Simulation summary

the gas-phase reaction [InH2Me]2 → 2 InH2Me was studied in ωB97M(2)//PBE0-D3(BJ) (remark: not checked against measurements), where its dissociation enthalpy at 298 K equals 98.7 kJ/mol.
the gas-phase reaction [Hf(nPr)4]2 → 2 Hf(nPr)4 was studied in r2SCAN-D4//PBE0-D3(BJ) (remark: not checked against measurements), where its dissociation enthalpy at 298 K equals 45.0 kJ/mol.
Within optB88-vdW//PBE0-D3(BJ), the gas-phase reaction Ru2Cl4(CO)6 → 2 RuCl2(CO)3 (remark: not checked against measurements) is found to have a dissociation enthalpy at 298 K of 183.1 kJ/mol.
the gas-phase reaction [WEt5]2 → 2 WEt5 was studied in r2SCAN-D4//PBE0-D3(BJ) (remark: not checked against measurements; a ground state's spin is unsure; the dimer is a loose pair), where its dissociation enthalpy at 298 K equals 20.5 kJ/mol.
Within ωB97M(2)//PBE0-D3(BJ), the gas-phase reaction [Bi(OMe)3]2 → 2 Bi(OMe)3 (remark: not checked against measurements) is found to have a dissociation enthalpy at 298 K of 83.7 kJ/mol.
Within ωB97M(2)//PBE0-D3(BJ), the gas-phase reaction Ta2F10 → 2 TaF5 (remark: not checked against measurements) is found to have a dissociation enthalpy at 298 K of 114.3 kJ/mol.
Within ωB97M-V//PBE0-D3(BJ), the gas-phase reaction [GaMe2Et]2 → 2 GaMe2Et is found to have a dissociation enthalpy at 298 K of 25.7 kJ/mol, a Gibbs energy of reaction at 298 K and 1 bar of -38 kJ/mol, a Gibbs energy of reaction at 500 K and 1 bar of -80 kJ/mol and a Gibbs energy of reaction at 700 K and 1 bar of -120 kJ/mol.
the gas-phase reaction [Ga(NHtBu)3]2 → 2 Ga(NHtBu)3 was studied in PBE0-D3(BJ) (remark: not checked against measurements), where its dissociation enthalpy at 298 K equals 168.1 kJ/mol and its reaction entropy at 298 K and 1 bar equals 249 J/(mol K).
Within r2SCAN+rVV10//PBE0-D3(BJ), the gas-phase reaction Mo2O4Cl4 → 2 MoO2Cl2 (remark: not checked against measurements) is found to have a dissociation enthalpy at 298 K of 27.0 kJ/mol.
Within r2SCAN-D4//PBE0-D3(BJ), the gas-phase reaction [BiCl3]2 → 2 BiCl3 (remark: not checked against measurements) is found to have a dissociation enthalpy at 298 K of 44.3 kJ/mol.
the gas-phase reaction [Mg(Me-amd)2]2 → 2 Mg(Me-amd)2 (Me-amd: N,N'-dimethylacetamidinato) was studied in ωB97M(2)//PBE0-D3(BJ) (remark: not checked against measurements), where its dissociation enthalpy at 298 K equals 130.8 kJ/mol.
the gas-phase reaction [In(NH2)3]2 → 2 In(NH2)3 was studied in ωB97M-V//PBE0-D3(BJ) (remark: not checked against measurements), where its dissociation enthalpy at 298 K equals 192.1 kJ/mol, its Gibbs energy of reaction at 298 K and 1 bar equals 141 kJ/mol, its Gibbs energy of reaction at 500 K and 1 bar equals 102 kJ/mol and its Gibbs energy of reaction at 700 K and 1 bar equals 62 kJ/mol.
Within r2SCAN-D4//PBE0-D3(BJ), the gas-phase reaction [ZnMe2]2 → 2 ZnMe2 (remark: not checked against measurements; the dimer is a loose pair) is found to have a dissociation enthalpy at 298 K of 13.5 kJ/mol.
Within r2SCAN-D4//PBE0-D3(BJ), the gas-phase reaction [AlBr3]2 → 2 AlBr3 is found to have a dissociation enthalpy at 298 K of 114.0 kJ/mol.
Within ωB97M-V//PBE0-D3(BJ), the gas-phase reaction [Mo(NEtMe)4]2 → 2 Mo(NEtMe)4 (remark: not checked against measurements; the dimer is a loose pair) is found to have a dissociation enthalpy at 298 K of 30.4 kJ/mol, a Gibbs energy of reaction at 298 K and 1 bar of -24 kJ/mol, a Gibbs energy of reaction at 500 K and 1 bar of -65 kJ/mol and a Gibbs energy of reaction at 700 K and 1 bar of -105 kJ/mol.
Within PBE0-D3(BJ), the gas-phase reaction [LuMe3]2 → 2 LuMe3 (remark: not checked against measurements) is found to have a dissociation enthalpy at 298 K of 219.2 kJ/mol and a reaction entropy at 298 K and 1 bar of 185 J/(mol K).
Within ωB97M-V//PBE0-D3(BJ), the gas-phase reaction Al2(N(CH3)2)6 → 2 Al(N(CH3)2)3 (remark: not checked against measurements) is found to have a dissociation enthalpy at 298 K of 203.3 kJ/mol.
the gas-phase reaction Al2(CH3CH2CH2CH2)2(CH3)4 → 2 Al(CH3CH2CH2CH2)(CH3)2 was studied in r2SCAN+rVV10//PBE0-D3(BJ) (remark: not checked against measurements), where its dissociation enthalpy at 298 K equals 91.6 kJ/mol.
the gas-phase reaction [InBr]2 → 2 InBr was studied in PBE0-D3(BJ), where its dissociation enthalpy at 298 K equals 86.2 kJ/mol and its reaction entropy at 298 K and 1 bar equals 132 J/(mol K).
Within ωB97M(2)//PBE0-D3(BJ), the gas-phase reaction [BeMe2]2 → 2 BeMe2 (remark: not checked against measurements) is found to have a dissociation enthalpy at 298 K of 63.6 kJ/mol.
the gas-phase reaction [Zr(OiPr)4]2 → 2 Zr(OiPr)4 was studied in ωB97M(2)//PBE0-D3(BJ) (remark: not checked against measurements), where its dissociation enthalpy at 298 K equals 159.8 kJ/mol.
the gas-phase reaction [AlH2(SMe)]2 → 2 AlH2(SMe) was studied in ωB97M(2)//PBE0-D3(BJ) (remark: not checked against measurements), where its dissociation enthalpy at 298 K equals 179.6 kJ/mol.
Within r2SCAN-D4//PBE0-D3(BJ), the gas-phase reaction [ZnH(NEt2)]2 → 2 ZnH(NEt2) (remark: not checked against measurements) is found to have a dissociation enthalpy at 298 K of 121.7 kJ/mol.